Calculated properties

Compound & Symmetry & System & Method & Remark & Result \\
\hline
Pb$_4$STe$_2$Se & I4/mmm & - & r2SCANh & - & calculated band gap 0.93 eV \\
BaPdGe$_3$ & I4mm & (100) face, 6.8 Å film & DFT (PBEsol) & - & density of states within about 0.2 eV of the Fermi level 0.504 states/eV per atom \\
HfIr$_2$In & I4/mmm & neutral antisite Ir on the Hf sublattice, 32-atom cell & DFT (PBEsol) & - & density of states within about 0.4 eV of the Fermi level 0.301 states/eV per atom \\
LaRh$_2$NiGa$_4$ & R$\bar{3}$m & (10$\bar{1}$0) face, 3.6 Å film & HSE06 hybrid DFT & doubtful: it includes the strain energy of another functional's geometry & surface energy 1.41 J/m² \\
Nb2VCr & Cmmm & - & HSE06 hybrid DFT & - & calculated band gap 0.00 eV \\
SrIr2In9 & P6/mmm & neutral Ir vacancy, 36-atom cell, from the pure elements & r2SCAN meta-GGA & - & defect formation energy 1.31 eV \\
SnGe$_7$Si$_4$ & Pm & neutral Ge-site vacancy (site 4 of 7), 24-atom cell, from the pure elements & r2SCAN-L & doubtful: it includes the strain energy of another functional's geometry & defect formation energy 2.58 eV \\
WRu$_3$ & I4/mmm & (100) face, 5.7 Å film & HSE12 & - & work function 4.78 eV \\
Ga$_2$PSb & I$\bar{4}$2d & (110) face, 8.2 Å film & PBEsol+D3(BJ) & doubtful: it includes the strain energy of another functional's geometry & surface energy 0.98 J/m² \\
Hf$_3$Zr$_2$SSe$_9$ & P3m1 & Sb substitutional on Se (site 1 of 9), 1 in 36 & rVV10 & - & substitution energy 2.33 eV \\
TaVMoC$_2$ & R3m & - & r2SCAN+SOC & - & density of states within about 0.2 eV of the Fermi level 0.616 states/eV per atom \\
LaPdAuGe2 & P4/nmm & (100) surface, 8.8 Å film & r2SCAN+SOC & - & surface energy 1.12 J/m² \\
YbMgGe & Pnma & (100) face, 10.8 Å film & r2SCAN meta-GGA & - & surface energy 1.02 J/m² \\
SrPtIn & Pnma & (010) face, 6.8 Å film & DFT (PBEsol) & - & surface energy 0.89 J/m² \\
MgCdSeTe & Cc & - & TM & doubtful: it includes the strain energy of another functional's geometry & energy of formation -0.73 eV per atom \\
Ta$_4$TiC$_5$ & Immm & (010) face, 4.4 Å film & r2SCAN meta-GGA & doubtful & density of states within about 0.2 eV of the Fermi level 0.435 states/eV per atom \\
La$_2$AsSe & C2/c & - & HISS & - & density of states within about 0.4 eV of the Fermi level 0.323 states/eV per atom \\
Sc$_4$Bi$_2$O & I4/mmm & - & MACE-MPA-0 (machine-learned potential) & without LO-TO splitting & top optical phonon 400 cm⁻¹ \\
La$_2$CrAl$_3$ & P6$_3$/mmc & (10$\bar{1}$0) face, 14.8 Å film & N12 & - & density of states within about 0.2 eV of the Fermi level 0.826 states/eV per atom; spin polarisation near the Fermi level -3.81 %; largest spin moment on one atom 2.868 μB \\
CsCl-type YbIr & - & (110) face, 13.9 Å film & HSE06 hybrid DFT & doubtful: it includes the strain energy of another functional's geometry & surface energy 1.22 J/m² \\
MgGa$_2$ & - & film with its surfaces parallel to the (0001) planes, about 10 Å thick, with Sn for the outermost Ga & DFT (PBEsol) & - & mean distance to the nearest neighbour 2.754 Å; height between the outermost atoms 10.30 Å; distance from a replaced site to the nearest atom of the rest of the film 2.960 Å \\
CdIrAlSn & Cmc2$_1$ & - & r2SCAN meta-GGA & - & density 9.825 g/cm³; mean distance to the nearest neighbour 2.656 Å; lattice constant a 4.014 Å; lattice constant b 9.716 Å; lattice constant c 7.806 Å; mean distance from Sn to its 12 nearest neighbours 3.014 Å \\
In$_2$Ga$_2$N$_3$As & R3m & Mg substitutional on In (4-fold site), 1 in 8 & r2SCAN meta-GGA & - & density of states within about 0.4 eV of the Fermi level 0.062 states/eV per atom \\
Rb$_2$Ba$_3$Cu$_2$Sb$_2$S$_{10}$ & C2/m & neutral antisite Sb on the S sublattice (next to 1 Cu and 1 S), 38-atom cell & HSE06 hybrid DFT & doubtful & calculated widest gap near the Fermi level 0.813 eV \\